First-principles data

Calculations on CdHgZn4Se2Te4 (space group P2) with r²SCAN yield a mean Cd–neighbor distance (4 nearest neighbors) of 2.781 Å and a mean Hg–neighbor distance (4 nearest neighbors) of 2.796 Å.

Calculations on CdMg2S3 (space group No. 9) with HSE yield a mean Cd–neighbor distance (4 nearest neighbors) of 2.546 Å and a mean Mg–neighbor distance (4 nearest neighbors) of 2.452 Å.

Calculations on Hg2Cd2SeS2Te (space group No. 6) with r²SCAN yield a mean Cd–neighbor distance (4 nearest neighbors) of 2.646 Å.